First-principles data

r²SCAN predicts that the Y_Ga defect in luzonite Ga0.75Al0.25As (chemically ordered alloy) has a QTAIM charge of the Y atom with the defect in the 0 charge state of 1.80 e.